Calculated properties

formula; space group; case; method; remark; result
monoclinic Ti₁₅TeO₃₂; #8; -; DFT-r2SCAN; -; heat of formation -3.15 eV per atom
BaSiN2; Cmce; (010) surface; DFT-r2SCAN; -; ionization potential (IP) 1.66 eV
orthorhombic Pb₃SnTe₄; #25; (121) face; r2SCAN+rVV10; -; E_surf 0.41 J/m2
orthorhombic Sc₂Ni₂In; #65; -; DFT-PBEsol; -; "theoretical density 6.31 g/cm³; E_compound − E_competing phases 9 meV atom⁻¹; density of states at the Fermi level 0.61 per eV per atom"
tetragonal Hf₂N₂Te; #137; -; DFT-r2SCAN; -; "G 48 GPa; modulus of elasticity 128 GPa"
trigonal Ra₃(AsO₄)₂; #147; -; DFT-r2SCAN; -; "G 13 GPa; modulus of elasticity 37 GPa"
tetragonal LaBiOSe₂; #129; Hᵢ; a hydrogen-like model (on r2SCAN+rVV10's band mass); a hydrogen-like estimate; "deepest defect transition level, from the nearer of the VBM and CBM 0.00 eV; depth of the donor charge transition level from the CBM 0.00 eV"
SrMg2P2; P-3m1; -; DFT-r2SCAN; -; "theoretical density 2.84 g/cm³; E_compound − E_competing phases -126 meV atom⁻¹; atomisation energy per atom 3.55 eV per atom"
orthorhombic AgTiRuO₆; #65; (201) face; DFT-r2SCAN; perhaps lowered by a distortion; E_surf 0.65 J/m2
monoclinic EuAg₁₂Cd₁₁Ga₁₂Te₃₆; #8; (010) face; r2SCAN+rVV10; -; E_surf 0.34 J/m2
WReB4; Pmma; -; DFT-r2SCAN; -; heat of formation -0.41 eV per atom
hexagonal Sc₉Hg₄B₁₆; #187; -; DFT-r2SCAN; -; atomic volume 12.4 A^3/atom